First-principles data

formula & space group & functional & plasma frequency [eV] & rms electron group velocity at E_F [×10⁵ m/s] & electrical resistivity times electron MFP [×10⁻¹⁶ Ω m²] & smallest principal plasma frequency [eV] & largest principal plasma frequency [eV] & ρλ product along the best axis [×10⁻¹⁶ Ω m²] \\
\hline
Hf₃Sc₂Si₄ & P2₁/c & r2SCAN & 2.33 & 2.56 & 24.6 & 2.16 & 2.47 & 22.5 \\
Zn₂AuSr₂ & C2/m & r2SCAN & 3.26 & 4.45 & 23.0 & 2.41 & 3.82 & 16.8 \\
ZnAg₁₄Ge & Amm2 & r2SCAN & 6.15 & 9.21 & 13.1 & 5.76 & 6.47 & 11.6 \\
GaPd₆Sc₂ & R3̄m & r2SCAN & 4.53 & 6.64 & 16.5 & 3.50 & 6.08 & 9.36 \\
Cu₅Mg₃ & Cmmm & r2SCAN & 8.03 & 10.7 & 8.41 & 7.74 & 8.23 & 8.21 \\
Ga₄Pd₂La & Pnma & r2SCAN & 4.05 & 5.68 & 17.9 & 3.04 & 5.38 & 10.7 \\
AlNi₆Mg₅ & Immm & r2SCAN & 5.43 & 6.84 & 12.5 & 5.21 & 5.55 & 11.9 \\
Ni₂EuSb₂ & I4/mmm & r2SCAN & 3.92 & 4.74 & 15.7 & 3.89 & 3.97 & 15.6 \\
Sc8CTe3Se3 & R-3m & r2SCAN & 2.28 & 2.97 & 29.5 & 1.72 & 2.51 & 24.8 \\
GaZnMg₂ & P2₁/m & r2SCAN & 6.86 & 11.1 & 12.3 & 4.76 & 8.37 & 9.20 \\
Al₃GaAg₄La₂ & P4̄m2 & r2SCAN & 4.73 & 5.49 & 13.0 & 3.70 & 5.16 & 11.0 \\
GaZrHf₂ & P4/mmm & r2SCAN & 4.04 & 4.23 & 13.0 & 3.96 & 4.20 & 12.2 \\
Al₃Ir₂NiHfSc₂ & Amm2 & r2SCAN & 4.15 & 4.33 & 13.9 & 2.48 & 5.97 & 7.60 \\
ScSi₂ & Cmcm & r2SCAN & 5.50 & 7.47 & 12.8 & 4.25 & 6.48 & 9.67 \\
Al₂CoLa₅ & Pbam & r2SCAN & 2.07 & 2.30 & 28.7 & 1.77 & 2.25 & 25.3 \\
Fe₂ZrB₂ & I4/mmm & r2SCAN & 4.33 & 5.13 & 14.2 & 3.82 & 5.20 & 10.9 \\
Ir₂TaScLa & I4̄m2 & r2SCAN & 2.98 & 3.25 & 18.7 & 2.50 & 3.19 & 16.6 \\
Ir₃Ta₂Mg & P4/mmm & r2SCAN & 5.71 & 5.55 & 9.75 & 4.94 & 6.06 & 8.29 \\
IrBa₂NSe & P4/mmm & r²SCAN+rVV10 & 3.86 & 9.66 & 31.9 & 0.38 & 6.67 & 10.7 \\
La₂SiP₄ & P2₁/m & r2SCAN & 3.43 & 8.28 & 37.6 & 0.25 & 5.92 & 12.7 \\
Zn₂Ir₃MgY₃ & Amm2 & r2SCAN & 3.47 & 4.47 & 20.2 & 3.30 & 3.58 & 17.3 \\
Pt₄TiSc₃ & I4/mmm & r2SCAN & 5.39 & 4.95 & 8.83 & 4.95 & 5.59 & 8.20 \\
Sc₆SiSe₅ & C2/m & r2SCAN & 3.58 & 4.44 & 18.1 & 3.26 & 3.87 & 16.1 \\
MnMgCu₂S₄ & I4̄2m & r2SCAN & 2.01 & 3.11 & 43.3 & 1.89 & 2.24 & 36.2 \\